## ZrMn₂B₂ (zirconium manganese boride) (I4/mmm, tetragonal), (100) slab, 11.8 Å thin film
DFT-LDA results
remark: doubtful: it includes the strain energy of another functional's geometry
surface energy: 3.66 J/m2

## LaAgOSe (P4/nmm)
r2SCAN+D4 results
volume: 19.8 Å³/atom

## AgInTe₂ (silver indium telluride) (Pna2₁, orthorhombic), (010) slab, 4.5 Å thin film
r2SCAN meta-GGA results
surface energy: 0.25 J/m2

## SrMg5In6, (010) film, about 7 Å thick ({110} on the underlying tetragonal axes), with Sn for the outermost In
HSE06 hybrid DFT results
calculated band gap: 0.00 eV

## intermetallic AuGa (100) (Pnma, orthorhombic), 6.1 Å thin film
r2SCAN meta-GGA results
mean distance to the nearest neighbour: 2.600 Å
distance between the film's outermost nuclei: 4.962 Å
shortest distance between two atoms: 2.597 Å

## intermetallic Sc₂Ru₄GaAl (P4/mmm, tetragonal), neutral ruthenium-on-scandium antisite (site 1 of 2), 32-atom supercell
DFT (PBEsol) results
density of states within about 0.4 eV of the Fermi level: 1.053 states/eV per atom

## InAgCu₂P₂O₈ (C2/m, monoclinic)
DFT (PBEsol) results
remark: doubtful
hole mass (harmonic mean over directions): 5.163 m_e

## intermetallic CaY₄Rh₅ (110) (P4/mmm, tetragonal), 4.8 Å thin film
DFT (PBEsol) results
density of states within about 0.2 eV of the Fermi level: 0.608 states/eV per atom

## intermetallic Pt₂Cu₃Al₂ (11-20) (R3m, rhombohedral), 6.9 Å thin film
HSE06 hybrid DFT results
density of states within about 0.2 eV of the Fermi level: 0.355 states/eV per atom

## stannite ZnCu₂SiTe₄ (I-42m, tetragonal), copper-site silver, substituted fraction x = 1/8
SOGGA11 results
remark: doubtful: it includes the strain energy of another functional's geometry
substitution energy: 0.31 eV

## SrCaSi (strontium calcium silicide) (F-43m, cubic), (110) slab, 5.2 Å thin film
MS-PBEl results
ionization potential: 2.72 eV

## rock-salt ThC (Fm-3m), (001) surface, 5.3 Å film
r2SCAN meta-GGA results
density of states within about 0.2 eV of the Fermi level: 0.230 states/eV per atom

## LaAuZn₂Ge (lanthanum gold zinc germanide) (I4mm, tetragonal), gold-site platinum, substituted fraction x = 1/5
PET-OMat-S (machine-learned potential) results
substitution energy: -0.56 eV

## Cd₄SeS₂Te (Cm, monoclinic)
r2SCAN meta-GGA results
density: 5.232 g/cm³
mean distance to the nearest neighbour: 2.604 Å
lattice constant a: 15.96 Å
lattice constant b: 4.337 Å
lattice constant c: 7.474 Å
β of the conventional cell: 117.9 °

## Ni₂ZrGe₂ (nickel zirconium germanide) (I4/mmm, tetragonal), germanium-site silicon, substituted fraction x = 1/10
r2SCAN meta-GGA results
lattice constant a: 3.828 Å
lattice constant c: 9.919 Å
mean distance from the doped site to its 5 nearest neighbours: 2.260 Å
change in volume per atom: -0.753 %

## Cd₉Al₂Zn₁₃O₂₄ (cadmium aluminum zinc oxide) (P3, trigonal), dopants far apart
r2SCAN+rVV10 results
remark: doubtful: the moment doesn't fit the electron count, so bands are partly filled on this k-mesh
net spin moment of the cell: 0.592 μB
largest spin moment on one atom: 0.032 μB

## LaPtSb (lanthanum platinum antimonide) (P6₃mc, hexagonal), neutral lanthanum interstitial, 24-atom supercell
r2SCAN meta-GGA results
density of states within about 0.4 eV of the Fermi level: 0.404 states/eV per atom

## MoWSSe₃ (P2₁/m, monoclinic), free-standing 2D crystal, 1 ML
rev-vdW-DF2 results
remark: doubtful
electron effective mass: 0.71 m_e

## intermetallic MnFe₂Ni₃ (100) (C2/m, monoclinic), 7.4 Å thin film
DFT (PBEsol) results
surface energy: 2.99 J/m2

## CaSbO4 (P-1), Cl substituting for O (site 2 of 4), 1 in 16
DD-PBE0 results
calculated gap between filled and empty levels: 2.564 eV
net spin moment of the cell: 1 μB
largest spin moment on one atom: 0.356 μB

## YPtNi (P-62m), (10-10) surface, 17.6 Å film
HSE06 hybrid DFT results
calculated band gap: 0.00 eV

## ScCoBN (P4/nmm), (100) surface, 6.6 Å film
PBEsol+DMFT results
largest lasting moment of a d shell in the paramagnet: 0.287 μB
largest instantaneous moment of a d shell: 1.456 μB
mass enhancement of the quasiparticles: 1.331

## LuH₂O₂Cl (Pnma, orthorhombic), oxygen-site phosphorus (site 1 of 2), substituted fraction x = 1/16
DFT (PBEsol) results
remark: doubtful: the cell isn't fully relaxed
net spin moment of the cell: 1 μB
largest spin moment on one atom: 0.100 μB

## Li₈PtO₆ (lithium platinum oxide) (R-3, rhombohedral), lithium-site manganese (12-fold site), doped with 6.25% manganese
DFT-LDA results
net spin moment of the cell: 3.999 μB
largest spin moment on one atom: 3.381 μB

## TaTe2Br2 (C2/m), (010) surface, 12.5 Å film
r2SCAN meta-GGA results
work function: 5.73 eV

## LiAlO₂ (lithium aluminum oxide) (I4₁/amd, tetragonal), (110) slab, 8.2 Å thin film
rigid-ion Morse (force field) results
surface energy: 2.44 J/m2

## AlGa₃NAs₃ (Pmm2, orthorhombic), neutral arsenic vacancy (site 2 of 3), pure-element reservoirs, 32-atom supercell
HSE06 hybrid DFT results
remark: doubtful: it includes the strain energy of another functional's geometry
formation energy: 2.68 eV

## Ga-III (110) (I4/mmm, tetragonal), 10.0 Å thin film
MVS results
remark: doubtful
density of states within about 0.2 eV of the Fermi level: 0.502 states/eV per atom

## MgAs₂ (magnesium arsenide) (I4₁22, tetragonal)
r2SCAN meta-GGA results
lattice constant a: 7.945 Å
lattice constant c: 4.602 Å

## intermetallic Zr₂CoNiBi₂ (P-4m2, tetragonal)
HSE06 hybrid DFT results
remark: doubtful
energy of mixing from ZrNiBi and ZrCoBi in the F-43m structure: -1.751 meV/atom

## LaAlGeO5 (C2/c)
DD-r2SCANH results
calculated widest gap near the Fermi level: 6.877 eV
calculated gap between filled and empty levels: 6.877 eV

## KOsF₆ (potassium osmium fluoride) (R-3m, rhombohedral)
mBEEF results
largest spin moment on one atom: 2.265 μB